DFT results

wurtzite Al0.583Lu0.417N, 180° domain wall, (11-20) wall plane, the armchair inversion boundary, one random arrangement of 240 sites | HSE06 on r²SCAN+rVV10 geometries (remark: not checked against measurements) | areal energy density of the domain wall: 184 mJ/m² | mean domain-wall motion barrier (rigid planar wall, one step): 173 mJ/m²
(11-20) 180° domain wall in R3c LiTaO3, the Y wall, at +3% biaxial strain across the polar axis | DFT-r2SCAN (remark: not checked against measurements) | areal energy density of the domain wall: 69.9 mJ/m² | domain-wall motion barrier per unit wall area: 16.0 mJ/m² | polarization jump across the domain wall: 112.2 μC cm⁻²
180° polarization domain wall on the (010) plane of orthorhombic Hf0.75Zr0.25O2 (space group No. 29, Pca2_1), with the tetragonal pattern reversed and the polar layers in register, which is locally Pbca, cations ordered with one Zr in each 12-atom cell | HSE06 on r²SCAN+rVV10 geometries (remark: not checked against measurements) | areal energy density of the domain wall: -16.5 mJ/m²
180° polarization domain wall on the (010) plane of orthorhombic Zr0.875Ti0.125O2 (space group No. 29, Pca2_1), with the tetragonal pattern reversed and the polar layers in register, which is locally Pbca, one random arrangement of 168 sites | HSE06 on r²SCAN+rVV10 geometries (remark: not checked against measurements) | areal energy density of the domain wall: 22 mJ/m² | mean energy barrier for flat domain-wall motion by one step, with O passing through the cation plane: 207 mJ/m²